At the DFT (PBEsol) level, lead titanium oxide (PbTiO3) (space group P4mm) (+0.75% biaxial strain in the (001) plane) (remark: without LO-TO splitting) shows a highest Γ-point phonon frequency of 626 cm^-1. In the lab, unstrained PbTiO3 (tetragonal, P4mm) shows a highest zone-centre phonon of 794 cm⁻¹ (single crystal, A1(LO3) mode, Raman).
According to r2SCAN meta-GGA, 3R-CaSi2 (space group R-3m) has a ρλ perpendicular to the c-axis of 50.89 10⁻¹⁶ Ω m² and a ρ_0λ along c of 48.77 10⁻¹⁶ Ω m².
According to PW91, ZrPtGe (space group F-43m) (-3% uniaxial strain along [110]) has a strain energy per atom of 9.125 meV per atom and a σ (uniaxial, tension positive) of -4.765 GPa.
According to DFT (PBEsol), hcp Cd (space group P63/mmc) (remark: without LO-TO splitting) has a highest Γ-point phonon frequency of 97 cm^-1.